{"formula": "Cs2HgPb", "sg": "Cmcm", "xc": "r2SCAN meta-GGA", "effective mass of electrons [mₑ]": 0.68}
{"formula": "rhombohedral Ca₃TcO₆", "sg": "R-3", "xc": "r2SCAN meta-GGA", "n-type DOS effective mass [mₑ]": 3.0, "effective density of states in the conduction band at 300 K [per cm³]": 1.3e+20, "energy offset of the next same-spin conduction band [eV]": 0.01, "ΔE from CBM to opposite-spin CBM [eV]": 0.40, "hole effective mass [mₑ]": 6.5, "hole density-of-states effective mass [mₑ]": 5.5}
{"formula": "TiV14Cr", "sg": "Cmmm", "xc": "r2SCAN meta-GGA", "Ti 3d PDOS per atom integrated over occupied states": 3.0, "DOS-weighted average of E − EF over occupied Ti 3d states [eV]": -1.54, "V 3d PDOS per atom integrated over occupied states": 4.0, "DOS-weighted average of E − EF over occupied V 3d states [eV]": -1.36, "Cr 3d PDOS per atom integrated over occupied states": 5.2, "DOS-weighted average of E − EF over occupied Cr 3d states [eV]": -1.71}
{"formula": "tetragonal BaFeRhAs₂", "sg": "I-4m2", "xc": "r2SCAN meta-GGA", "shortest Fe–As distance [Å]": 2.43, "shortest Rh–As distance [Å]": 2.43, "shortest Ba–As distance [Å]": 3.46}
{"formula": "ThReBr", "sg": "P-3m1", "xc": "r²SCAN+rVV10", "N(EF) [per eV per atom]": 0.51}
{"formula": "rhombohedral TlPr(SeO₄)₂", "sg": "R-3", "xc": "r2SCAN meta-GGA", "ΔEf [eV atom⁻¹]": -1.45}
{"formula": "monoclinic Ba₆RhP₂Cl₃", "sg": "C2/m", "xc": "r²SCAN+rVV10", "mean Ba Bader volume [Å^3]": 29.5, "mean Rh Bader volume [Å^3]": 38.0, "mean P Bader volume [Å^3]": 41.6, "mean Cl Bader volume [Å^3]": 36.2}
{"formula": "CaMgSi2", "sg": "Pnma", "xc": "r2SCAN meta-GGA", "Si 3p PDOS per atom integrated over occupied states": 3.6, "DOS-weighted average of E − EF over occupied Si 3p states [eV]": -3.52}
{"formula": "hexagonal MoCrGaC", "sg": "P-6m2", "xc": "r2SCAN meta-GGA", "remark": "metallic, and in good metals electrons carry most of the heat", "K/μ": 1.72, "longitudinal wave speed cL [km/s]": 6.48, "transverse sound velocity [km/s]": 3.70, "mean acoustic wave velocity [km/s]": 4.12, "T_Debye [K]": 528, "minimum lattice contribution to the thermal conductivity [W/m·K]": 1.4}
{"formula": "orthorhombic mercury(I) tellurite", "sg": "Pma2", "xc": "r²SCAN+rVV10", "hole effective mass along the c axis [mₑ]": 0.48, "effective mass of holes in the a direction [mₑ]": 0.85, "hole eff. mass (b direction) [mₑ]": 3.9}
{"formula": "orthorhombic Ba₂SnTeS₅", "sg": "Cmc2₁", "xc": "r²SCAN+rVV10", "mean atoms-in-molecules (AIM) charge on Ba [e]": 1.51, "mean atoms-in-molecules (AIM) charge on Sn [e]": 1.32, "mean atoms-in-molecules (AIM) charge on Te [e]": 0.76, "mean atoms-in-molecules (AIM) charge on S [e]": -1.02}
{"formula": "alpha-gadolinium pyrosilicate", "xc": "r2SCAN meta-GGA", "stiffness matrix element C45 [GPa]": 10.0, "stiffness matrix element C46 [GPa]": 5.2, "stiffness matrix element C56 [GPa]": -2.9}
{"formula": "orthorhombic ordered CuIn₁.₅Ga₄.₅", "sg": "Immm", "xc": "r2SCAN meta-GGA", "imaginary part of the interband dielectric function at 3 eV": 9.5, "imaginary part of the interband dielectric function at 5 eV": 2.8}
{"formula": "tetragonal Ca₂Ni₃RuSi₄", "sg": "P-4m2", "xc": "r2SCAN meta-GGA", "K0 [GPa]": 126}
{"formula": "monoclinic BaSeS₂", "sg": "C2/c", "xc": "HSE06 hybrid DFT", "calculated direct band gap [eV]": 1.94, "calculated band gap with SOC [eV]": 1.61}
{"formula": "tetragonal Pd₇AuGe₂", "sg": "I4/mmm", "xc": "r2SCAN meta-GGA", "Vzz(Ge) [×10²¹ V/m²]": -0.20, "ηQ(Ge)": 0.00, "modulus of the germanium nuclear quadrupole coupling e²Qq/h [MHz]": 0.932, "highest nuclear quadrupole resonance frequency of germanium [MHz]": 0.155}